DFT (LDA) run on HfSTe (R3m) finished: near-Fermi-level density of states (DOS, window half-width ≈ 0.2 eV) = 0.389 states/eV per atom, average band velocity magnitude at EF = 2.095 10⁵ m/s
DFT (r2SCAN) run on GeSb2Se4, sheet, +1.5% biaxial strain in its plane (remark: doubtful) finished: electron affinity = 5.8 eV
PET-OMat-S (machine-learned potential) run on HfTiZr2O8 (I-42m), -0.75% biaxial strain in the (110) plane finished: average volume per atom = 11 Å³ per atom
PBE+SOC run on GeO₄Si (F4̄3m), at 5 GPa finished: average volume per atom = 19 Å³ per atom
HSE06@PBE run on Cl₄F₂Zr₃, sheet, +1.5% uniaxial strain in its plane, at right angles to a shortest lattice vector finished: ionization potential = 4.1 eV
DFT-PBEsol run on L12 Pd3Au (Pm-3m) finished: lowest q = 0 optical phonon frequency ν_opt (minus sign if imaginary) = 131.1 1/cm
DFT-PBE run on Al₃Ir (Pmm2) finished: near-Fermi-level density of states (DOS, window half-width ≈ 0.2 eV) = 0.241 states/eV per atom, average band velocity magnitude at EF = 4.739 10⁵ m/s
AM05 run on SbCl3 (P63) (remark: doubtful: it relaxed to a cell whose proportions differ from the given one's by over 8%) finished: average volume per atom = 39 Å³ per atom
DFT-PBE run on Sc2GeTiO7 (Cm) finished: average volume per atom = 13 Å³ per atom
DFT-PBE run on cubic Laves phase Al₂Lu (Fd3̄m) finished: near-Fermi-level density of states (DOS, window half-width ≈ 0.2 eV) = 0.590 states/eV per atom
DFT-PBE run on CCrHfN (P4/mmm) finished: near-Fermi-level density of states (DOS, window half-width ≈ 0.2 eV) = 0.421 states/eV per atom, average band velocity magnitude at EF = 4.144 10⁵ m/s, spin polarization near EF = 46.12 %, maximum local spin moment = 2.364 μ_B
DFT (LDA) run on MoS₄V (P6̄m2), at 0.5 GPa finished: near-Fermi-level density of states (DOS, window half-width ≈ 0.2 eV) = 0.508 states/eV per atom, maximum local spin moment = 0.000 μ_B
DFT-PBEsol run on CoMnNiPt (Pmmm) finished: average volume per atom = 12 Å³ per atom
r²SCAN+D3(BJ) run on Cd₅SSe₂Te₂ (R3m) finished: electron band mass = 0.10 m_0
DFT-PBE run on MnSe (P63/mmc), on the lattice of NiSe finished: magnetic moment per atom = 1.3 μB/atom
SevenNet-l3i5 (machine-learned potential) run on ScPd4AuZn2 (R-3m) (remark: without LO-TO splitting) finished: ω_max(Γ) = 214 1/cm